DFT results

clean (110) surface of RuAl, C atom (bonded to 3 H and N; one of 2 alike) of intact adsorbed HNMe2, coverage = 1.00/nm2 by r²SCAN on r²SCAN+rVV10 geometries → ground-state partial charge on C from Bader analysis 0.33 e, Bader charge on C in the core-hole state, including the charge of the hole -0.80 e, screening electrons gained by the adsorbate with the core hole (Bader count, which overstates charge transfer) 0.37
β-Si<sub>3</sub>N<sub>4</sub>(0001) surface with 6.0 NH<sub>2</sub>/nm² and 6.0 NH/nm², reaction N-SiH3* + H → N-SiH2* + H2 (hydrogen abstraction by a radical; following N-H* + SiH3(NiPr2) → N-SiH3* + HNiPr2; the grafted Si is bonded to one NH of the surface), periodic surface cell, 1.50 nm² by ωB97M-V//r²SCAN+rVV10 with a CCSD(T) cluster correction (remark: not checked against measurements) → reaction energy from separated reactants to separated products -0.60 eV, ΔE<sub>rxn</sub> from the separated reactants to the adsorbed products, prior to desorption -0.66 eV, desorption energy of the volatile product 0.06 eV
orthorhombic Pca2_1 ZrO<sub>2</sub>:Al (6.25% of cation sites) with compensating vacancies on 1.56% and additional uncompensated vacancies on 3.12% of the O sites, zero external stress, single Zr<sub>30</sub>Al<sub>2</sub>O<sub>61</sub> SQS cell, concerted ferroelectric switching by O migration across the cation layers via Pbcm by r2SCAN meta-GGA (remark: the same calculation in r2SCAN+rVV10 missed its lab check; real films switch at far lower fields) → theoretical intrinsic coercivity from the steepest slope of the polarization-reversal path, forward 17.5 MV/cm, intrinsic E<sub>c</sub> from the steepest slope of the path (backward) 13.3 MV/cm
hydroxylated wurtzite ZnO(0001), with 5.6 bridging OH per nm², reaction O-H* + SiH2Cl2 → O-SiH2Cl* + HCl (first ligand exchange), 1.08 nm² cell by HSE06-D3(BJ)//r²SCAN+rVV10 (remark: r2SCAN+rVV10 missed its lab check on barriers; the polar slab has an unscreened field; the products lie above the transition state; the saddle covers only part of the step) → apparent activation energy (TS relative to the separated reactants) -1.36 eV
clean ruthenium (0001) surface, methoxo(methyl)bis(methylcyclopentadienyl)hafnium adsorbed on a full inhibitor layer of bis(dimethylamino)dimethylsilane (bound by SiMe2(NMe2)2 → SiC6H17N2* + ½ H2; 1.9 per nm²), less one molecule per cell,, simulation cell cross-section 1.57 nm² by rev-vdW-DF2//r²SCAN+rVV10 (remark: not checked against measurements) → adsorption energy for molecular (undissociated) adsorption, negative if favorable -1.14 eV
Al(CH<sub>3</sub>CH(CH<sub>2</sub>)CH<sub>3</sub>)2* + CoCl<sub>2</sub>* → Al(CH<sub>3</sub>CH(CH<sub>2</sub>)CH<sub>3</sub>)2Cl* + CoCl* on the Al/Co-terminated CoAl(110) surface by rev-vdW-DF2 (remark: this method missed its lab check; the program warned about an electronic state; the barrier may be too low, as DFT didn't follow the whole path) → barrier height from the separately adsorbed reactants 0.41 eV
the reaction MoO(CH3)* → MoO* + CH3* on Mo(110) by RPBE//rev-vdW-DF2 → intrinsic activation energy of the surface step, from the adsorbed reactant 0.48 eV
isolated Ir adatom on Ir(111) with 0.25 ML of Zr substituted into the surface layer by RPBE (remark: the same calculation in r2SCAN+rVV10 missed its lab check on metal adatoms; functionals disagree on its spin; the added element's arrangement is assumed) → adsorption energy referenced to the isolated gas-phase atom (negative if bound) -5.187 eV
amorphous InGaZnO_x (In/Ga/Zn molar ratio 2/2/1), In atom (bonded to 6 O; to 5 O without the defect; 2.81 Å from the defect) at interstitial H (charge -1; as a hydroxyl; nearest metals In at 2.6 Å, In at 2.6 Å, In at 2.7 Å, Ga at 2.8 Å and In at 2.8 Å) by r2SCAN meta-GGA (remark: not checked against measurements; a learned potential made the glass; it may ionize in a larger cell; metals trap two of the electrons, and in HSE06 such forms are almost never as stable as charge +1; without the cell's charged background, about 0.2 eV higher per unit of positive charge; with the core hole its sign may differ) → initial-state In 1s binding energy relative to the average for indium in the defect-free film -0.35 eV, initial-state chemical shift of the In 1s XPS binding energy from the same atom's defect-free value 0.19 eV
aluminum nitride (AlN), Al-site Ce, charge state +1, free-carrier scattering neglected, defect concentration 1 × 10²⁰ cm⁻³ by PBEsol (partly with r²SCAN force constants) + T-matrix and Boltzmann transport (remark: the same calculation in r2SCAN missed its lab check on dopants that give free carriers; the defect's scattering is probably a little low) → mean phonon-defect scattering rate τ⁻¹ at 2 THz from the force-constant perturbation V<sub>K</sub> alone 3.5 ns⁻¹, mean phonon-defect scattering rate τ⁻¹ at 3 THz from the force-constant perturbation V<sub>K</sub> alone 37 ns⁻¹, mean phonon-defect scattering rate τ⁻¹ at 4 THz from the force-constant perturbation V<sub>K</sub> alone 300 ns⁻¹, mean phonon-defect scattering rate τ⁻¹ at 6 THz from the force-constant perturbation V<sub>K</sub> alone 120 ns⁻¹, mean phonon-defect scattering rate τ⁻¹ at 8 THz from the force-constant perturbation V<sub>K</sub> alone 100 ns⁻¹, mean phonon-defect scattering rate τ⁻¹ at 12 THz from the force-constant perturbation V<sub>K</sub> alone 41 ns⁻¹
CHF2O⁻ formation through loss of neutral CF3 in DEA to gaseous CF3OCHF2, parent molecule: difluoromethyl trifluoromethyl ether by CCSD(T)//ωB97X-D3(BJ) (remark: not checked against measurements) → thermodynamic energy threshold E<sub>thr</sub> at 0 K 0.78 eV
a-InZnO (In:Zn = 1:1), Zn atom (neighbours O at 1.96, 1.98, 1.98 and 2.04 Å; H at 1.71 Å; nearest metal Zn at 2.71 Å; 1.71 Å from the defect) at interstitial H (charge 0; as H on metal; nearest metals Zn at 1.7 Å, In at 2.1 Å, Zn at 2.4 Å, Zn at 2.9 Å and In at 3.0 Å) by HSE06 on r²SCAN geometries (remark: a learned potential made the glass; the structure isn't a minimum in HSE06; this form is never the stable one in HSE06) → atomic s spin population ρ<sub>s</sub> in the PAW sphere -0.013 electrons, on-site p spin magnetisation within the PAW radius -0.004 electrons, l = 2 spin population in the atom's PAW augmentation sphere 0.076 electrons
charge-compensated Ga-doped tetragonal Hf<sub>0.5</sub>Zr<sub>0.5</sub>O<sub>2</sub> (P42/nmc) with Ga on 12.5% of cation sites and vacancies on 3.12% of O sites, on a (001) polar-phase template at -2% epitaxial strain, in its own energetically favored orientation, one Hf<sub>14</sub>Zr<sub>14</sub>Ga<sub>4</sub>O<sub>62</sub> quasirandom configuration by r2SCAN meta-GGA (remark: the same calculation in r2SCAN+rVV10 missed its lab check; the tetragonal cell is distorted, and is tetragonal only on average) → mean static dielectric constant at fixed strain 26.7, static relative permittivity perpendicular to the film plane, strain held fixed, 4-fold axis lying in the plane 30.0, smallest principal value of ε<sub>r</sub>^S (static) 23.1, intermediate principal clamped static permittivity ε^S 26.4, largest principal low-frequency dielectric constant, clamped (fixed strain) 30.5
Ti<sub>2</sub>AlN MAX phase by r²SCAN+SOC (remark: not checked against measurements) → ρλ along the a axis at constant λ 13.6 ×10⁻¹⁶ Ω m², ρ₀λ product along c (constant mean free path approximation) 14.4 ×10⁻¹⁶ Ω m², ρλ averaged over directions at constant λ 13.8 ×10⁻¹⁶ Ω m²
Cu (space group Fm-3m, cubic), C_i-H_i defect pair, supercell: 108 sites, separation: 2.73 Å, shared host neighbors: 2, Cu neighbors: 6 for C, 6 for H by r2SCAN meta-GGA → relaxation volume change ΔV<sub>rel</sub> on pairing 0.1 Å3, maximum host-atom displacement 0.14 Å, C Bader charge -0.94 e, shortest C-Cu interatomic distance 1.89 Å, H Bader charge -0.28 e, shortest H-Cu interatomic distance 1.75 Å
indium telluride (In<sub>3</sub>Te<sub>4</sub>) (space group R-3m, rhombohedral), DFT-r2SCAN optimised crystal structure by r²SCAN + Boltzmann transport with a constant relaxation time (remark: this method missed its lab check on Hall coefficients for a constant mean free path; without dispersion, so weakly bound layers or chains may lie too far apart; so anisotropic that a polycrystal's value can lie far from the mean) → ordinary low-field Hall coefficient R<sub>H</sub> for B ∥ a at 295 K (negative for electrons) -22.5 ×10⁻¹⁰ m³/C, low-field ordinary Hall coefficient R<sub>H</sub> at 295 K for B ∥ c -13.6 ×10⁻¹⁰ m³/C, low-field ordinary Hall constant at 295 K, averaged over field directions (positive if hole-like) -19.5 ×10⁻¹⁰ m³/C